DFT results

formula  functional  remark  ΔE_rxn (species adsorbed separately) [eV]
reaction Ti(N(CH3)2)2Cl* → Ti(N(CH3)2)2* + Cl* on Si/Ti-terminated C54-TiSi2(131) (axes a < b < c)  rev-vdW-DF2  this method puts whole depositions too far uphill  0.02